{"compound": "aqueous oxidation of the Ge-Ge bond of Ge(OGeH3)2(GeH3)-GeH3 (a cluster model of germanium under its native oxide) by peracetic acid", "system": "with 3 extra water molecules treated explicitly, 1 mol L⁻¹ etchant, oxidation via a multistep mechanism", "method": "ωB97M-V/SMD//B3LYP-D4", "remark": "this method missed its lab check; probably too high, as this functional overestimates saddles with a long O-O bond", "electronic energy of the second transition state relative to the separated reactants (2 Ge-O bonds form, Ge-Ge breaks and O-O breaks) [kJ/mol]": 38.7}
{"compound": "NH3-assisted hydrolysis of the Si–H bond of the silicon cluster model Si(SiH3)2(OH)-H in aqueous solution", "system": "associative pathway, 3 additional explicit waters, etchant concentration 1 mol/L", "method": "ωB97M-V/SMD//B3LYP-D4", "remark": "this method missed its lab check; no saddle was found, so a constrained structure stands in for it", "electronic energy of the second transition state relative to the separated reactants (Si-H breaks) [kJ/mol]": 17.9}